Simulation summary

Compound; Space group; Theory; Electron effective mass [m_e]
Sc2S2Se; R-3m, no. 166; SCAN; 0.82